Calculations on an O atom (neighbours Zn at 1.93 Å (which has 4 O), Zn at 1.99 Å (5 O), Zn at 2.03 Å (6 O), In at 2.09 Å (5 O)) in a-InGaZnO4 (cooling rate 270 K/ps) (quenched structure 7, no defects, broadening of 1 eV, energy axis shifted so the ZnO peak matches experiment) with r2SCAN with half a core hole (remark: such values missed their lab check; a learned potential made the glass) yield an O K-edge onset energy (σ = 0.25 Mb) of 531.34 eV, an absorption-weighted mean photon energy ⟨E⟩ at the O K edge from 528 to 548 eV of 539.12 eV, a X-ray absorption peak energy E_p (O K edge, 1st of 4 peaks) of 535.0 eV, an O K-edge absorption peak energy (2nd of 4 peaks) of 536.6 eV, a position of the 3rd of 4 oxygen K-edge X-ray absorption peaks of 541.5 eV and an O K-edge XANES peak energy (peak 4 of 4) of 547.3 eV.